Computed values

Compound	Space group	Case	Method	Remark	Result
NbMoS4	P-3m1	As substituting for S (site 4 of 4), 12.5% As	PBE+D3(BJ)	doubtful	DOS within ~0.4 eV of EF 0.563 states/eV per atom
PtNiSi	P3m1	-	LDA	-	DOS within ~0.4 eV of EF 0.361 states/eV per atom
In3GaAs2Sb2	Pm	Sn dopant on a Sb site (Sn(Sb)) (4-fold site), 12.5% Sn	PBEsol	-	DOS within ~0.4 eV of EF 0.382 states/eV per atom
W2AuAl5	P4/mmm	neutral Au vacancy, 32-atom cell	PBE	-	DOS within ~0.4 eV of EF 0.308 states/eV per atom
hexagonal NbB2	-	under +1.2% of biaxial strain in the (0001) plane	PBEsol	-	DOS within ~0.4 eV of EF 0.330 states/eV per atom
Ti4Mo2AlSn	R-3m	neutral antisite Al on the Sn sublattice (Al(Sn)), 32-atom cell	WC	-	DOS within ~0.4 eV of EF 0.640 states/eV per atom
Sn4S5Te2Se	Cm	-	PBEsol	-	DOS within ~0.4 eV of EF 0.187 states/eV per atom; Sn4S5Se3–Sn4S5Te3 mixing energy (R3m endmembers as reference) -1.411 meV per atom
Cu2Sb	P4/nmm	neutral Cu-on-Sb antisite, 24-atom cell	r2SCAN	-	DOS within ~0.4 eV of EF 0.313 states/eV per atom
delta-TiN	-	C dopant on a N site (C(N)), 1 in 16	PBE+U	-	DOS within ~0.4 eV of EF 0.380 states/eV per atom
HfTaSe3Te	Pm	Y dopant on a Hf site (Y(Hf)) (next to 6 Se), 25% Y	PBE+D3(BJ)	doubtful	DOS within ~0.4 eV of EF 0.369 states/eV per atom
Hf4C3N	R-3m	under -0.5% of biaxial strain in the (0001) plane ({111} on the underlying cubic axes)	r2SCAN	-	DOS within ~0.4 eV of EF 0.140 states/eV per atom
FePt2Ni	P4/mmm	Pd dopant on a Ni site (Pd(Ni)), 1 in 8	r2SCAN	not the ground state	DOS within ~0.4 eV of EF 0.595 states/eV per atom; spin polarization near EF -49.18 %; total magnetic moment per cell 39.81 Bohr magnetons; maximum site-projected spin moment 3.427 Bohr magnetons
TiTaAl6	Cmmm	under +1.5% of biaxial strain in the (001) plane ({110} on the underlying tetragonal axes)	r2SCAN	-	DOS within ~0.4 eV of EF 0.289 states/eV per atom
MoVS4	-	atomically thin sheet	r2SCAN	-	DOS within ~0.4 eV of EF 0.445 states/eV per atom
ZrSnS2Se2	-	Cl substituting for Se in a sheet, 25% Cl	PBE	doubtful	DOS within ~0.4 eV of EF 0.186 states/eV per atom
In2GaTe2Se	P3m1	-	LDA	-	DOS within ~0.4 eV of EF 0.399 states/eV per atom
TaWTi2N4	P3m1	O dopant on a N site (O(N)) (site 8 of 8), 12.5% O	PBEsol	-	DOS within ~0.4 eV of EF 0.406 states/eV per atom
SnGe6Si	P3m1	Al substituting for Si, 1 in 4	PBEsol	doubtful	DOS within ~0.4 eV of EF 0.106 states/eV per atom
Ge5Sn7	Pmm2	As dopant on a Ge site (As(Ge)) (site 4 of 5), 10% As	PBEsol	-	DOS within ~0.4 eV of EF 0.140 states/eV per atom
PtZn2	Fm-3m	neutral B interstitial defect (B(i)), 24-atom cell	PBE	-	DOS within ~0.4 eV of EF 0.329 states/eV per atom
PtSeTe	P3m1	neutral Se vacancy, 27-atom cell	optB88-vdW	-	DOS within ~0.4 eV of EF 0.363 states/eV per atom
Bi4TeSe	P-3m1	-	WC	-	DOS within ~0.4 eV of EF 0.464 states/eV per atom
TaNb2Al9	Immm	neutral Nb vacancy (V(Nb)), 36-atom cell	r2SCAN	-	DOS within ~0.4 eV of EF 0.200 states/eV per atom
TaSiC2	P3m1	As dopant on a C site (As(C)) (next to 1 Si and 3 Ta), 25% As	PBE	doubtful	DOS within ~0.4 eV of EF 0.323 states/eV per atom
NiPt3Si4	Pm	-	PBEsol	-	DOS within ~0.4 eV of EF 0.270 states/eV per atom
fluorite-type LuH2	Fm-3m	Ta dopant on a Lu site (Ta(Lu)), 1 in 8	r2SCAN+SOC	-	DOS within ~0.4 eV of EF 0.189 states/eV per atom
HfZr2CN2	P3m1	neutral Hf vacancy (V(Hf)), 24-atom cell	r2SCAN	-	DOS within ~0.4 eV of EF 0.172 states/eV per atom
TiPtSi2	Pm	-	r2SCAN+rVV10	-	DOS within ~0.4 eV of EF 0.507 states/eV per atom
Hf6ZrTiC2N6	Pm	neutral C-on-N antisite (site 1 of 6), 32-atom cell	PBE	-	DOS within ~0.4 eV of EF 0.300 states/eV per atom
AuAg5	P-3m1	neutral Ag vacancy (site 2 of 3), 24-atom cell	PBE	doubtful	DOS within ~0.4 eV of EF 0.258 states/eV per atom
HfZrN2	P3m1	-	WC	-	DOS within ~0.4 eV of EF 0.325 states/eV per atom
KNaVF6	F-43m	-	PBEsol	doubtful	DOS within ~0.4 eV of EF 0.424 states/eV per atom; spin polarization near EF 99.93 %